formula & symmetry & case & method & remark & result & lab value \\
\hline
Si(001)-(2×1):H surface with SB steps of the rebonded type, bare only at the reaction site & - & reaction Si2H5* + H* → SiH2* + SiH4(g) (elimination from an adsorbed fragment; the group's SiH3 leaves with the other site's H) at two neighbouring rebonded atoms at a step's foot (Si-Si2H5 and Si-H), cell cross-section 4.73 nm² parallel to the surface & RPBE//r²SCAN+rVV10 & not checked against measurements & reaction energy (to the separated products) 0.83 eV; reaction energy (to the adsorbed products, before desorption) 0.97 eV; desorption energy of the gaseous product -0.14 eV & - \\
gaseous ICl2 & - & name: iodine dichloride & binary-encounter-Bethe (BEB) theory on Hartree-Fock orbitals with an ωB97M-V threshold & not checked against measurements; its ionization threshold is unsure & peak total electron-impact ionization cross section 10.9 Å²; electron energy at the peak of the ionization cross section 66 eV & - \\
decomposition of adsorbed COH to adsorbed OH and adsorbed atomic carbon on Ni/Si-terminated NiSi(111) & - & - & optB88-vdW//rev-vdW-DF2 & the same calculation in rev-vdW-DF2 missed its lab check & activation barrier from the adsorbed reactant 0.26 eV & - \\
O interstitial in low-density amorphous InGaZnO4 (5.24 g/cm³) & - & peroxo site, q = 0 geometry: d(O–Ga) = 1.86 Å, d(O–In) = 2.18 Å, d(O′–Zn) = 2.02 Å, d(O′–In) = 2.18 Å & HSE06 (relaxed in HSE06) & a learned potential made the glass; not checked against measurements, and a related check on crystals missed; the RPA puts such levels lower in energy; one site in one model & transition level below conduction band (0/-2) 0.94 eV & - \\
the reaction Ni(iPr-amd)2* → Ni(CH3CH(CH2)NC(CH3)NCH(CH3)CH3)(iPr-amd)* + H* on Al/Ni-terminated NiAl(110) precovered with 8.5 H per nm² & - & 1.64 nm² cell, iPr-amd: N,N'-diisopropylacetamidinate & RPBE//rev-vdW-DF2 & any barrier to entering the layer is left out & energy of the transition state relative to the gas-phase reactant 3.19 eV & - \\
amorphous SiO2 with a methylated surface, used as a model of SiOCH, having 2.8 Si-CH3 and 1.4 OH per square nanometer & - & PCl3 adsorbed, cell footprint 1.45 nm² & transition-state theory on HSE06-D3(BJ)//r²SCAN+rVV10 & not checked against measurements; one patch of a glass that a learned potential made; the slab may have a lower form & Arrhenius activation energy of molecular desorption (250 °C) 0.54 eV; log10 of the rate constant of molecular desorption in s⁻¹ (150 °C) 9.6; log10 of the rate constant of molecular desorption in s⁻¹ (250 °C) 10.9; log10 of the rate constant of molecular desorption in s⁻¹ (350 °C) 11.7; log10 of the rate constant of molecular desorption in s⁻¹ (450 °C) 12.3 & - \\
an isolated pair of neutral Ni and Zr atoms & - & lowest electronic state found, relative to the separate atoms & scalar-relativistic MP2 & not checked against measurements & interaction energy (0.3 Å apart) 7334.0 eV; interaction energy (0.35 Å apart) 4892.6 eV; interaction energy (0.4 Å apart) 3411.6 eV; interaction energy (0.45 Å apart) 2434.9 eV; interaction energy (0.5 Å apart) 1775.6 eV; interaction energy (0.6 Å apart) 997.7 eV & - \\
an adlayer of SiH on Si-terminated tetragonal WSi2(112) & - & 1.24 nm² cell & rev-vdW-DF2 & not checked against measurements & mean formation energy per adsorbate (0.8 per nm², against SiH4(g) and H2(g)) -0.31 eV; mean formation energy per adsorbate (9.6 per nm², against SiH4(g) and H2(g)) -0.32 eV & - \\
NiSi2 & Fm-3m & (311) surface, outer planes as cut: Ni/Si/Si/Ni at depths of 0.0/0.4/1.2/1.6 Å & RPBE//rev-vdW-DF2 & not checked against measurements & work function 4.26 eV & NiSi2 (Fm-3m): work function 5.03 eV \\
CH2CH2CH2CHCH ring adsorbed on Ni(111) & - & - & optB88-vdW//rev-vdW-DF2 & the same calculation in rev-vdW-DF2 missed its lab check on binding energies & harmonic free energy of adsorption at 10 Pa (200 °C) 0.18 eV; harmonic free energy of adsorption at 10 Pa (300 °C) 0.45 eV; harmonic free energy of adsorption at 10 Pa (400 °C) 0.72 eV & - \\
single Cu adatom on a (1×1) Cu monolayer on Ru(0001) & - & - & r²SCAN+rVV10 & the added element's arrangement is assumed & distance to the nearest Cu atom (at the easiest hop's saddle) 2.29 Å; height above the clean surface's outermost atom (at the easiest hop's saddle) 1.69 Å; Bader charge (at the easiest hop's saddle) -0.03 e; magnitude of its Hirshfeld spin moment (at the easiest hop's saddle) 0.00 μB & - \\
YAu2Si2 & I4/mmm & - & HSE & not checked against measurements & Fermi surface area summed over both spins 17.0 Å⁻²; mean Fermi velocity 9.76 ×10⁵ m/s; density of states at the Fermi level 0.219 states/(eV atom) & - \\
gaseous Si(CH2Ph)(OMe)3⁺ & - & doublet, cation of: (benzyl)trimethoxysilane & ωB97X-D3(BJ) & - & Hirshfeld charge on the Si atom 0.55 e; Hirshfeld charge on the benzyl ligand 0.68 e; Hirshfeld charge on each methoxo ligand -0.07 e; Hirshfeld spin population on the Si atom 0.06; Hirshfeld spin population on the benzyl ligand 0.89; Hirshfeld spin population on each methoxo ligand 0.02 & - \\
substitutional gold on an tantalum site in a-Ta50N32O18 & - & site-averaged & PBEsol on r²SCAN geometries & not checked against measurements; a learned potential made the glass & substitution energy (against bulk Au and bulk Ta) 1.99 eV & - \\
wurtzite ZnO & P63mc & Al on Zn's site next to N on O's site, charge 0 & r²SCAN & - & Bader charge of O (mean over 3 atoms 2.3 Å from the defect's centre) -1.43 e; Bader charge of Zn (one atom 2.4 Å from the defect's centre) 1.21 e; Bader charge of Zn (mean over 2 atoms 2.5 Å from the defect's centre) 1.21 e; Bader charge of Zn (one atom 3.0 Å from the defect's centre) 1.28 e; Bader charge of O (one atom 3.1 Å from the defect's centre) -1.28 e; Bader charge of Zn (mean over 4 atoms 3.3 Å from the defect's centre) 1.27 e & - \\
SrAg & Pnma & crystal structure from r²SCAN, cell edges b, c, a in order of increasing length & PBEsol + Boltzmann transport with a constant mean free path & the same calculation in r2SCAN missed its lab check & apparent carrier density from the size of the mean Hall coefficient at 295 K 8.55 ×10²² cm⁻³; Hall mobility at 295 K per nm of mean free path 0.336 cm²/(V s) & - \\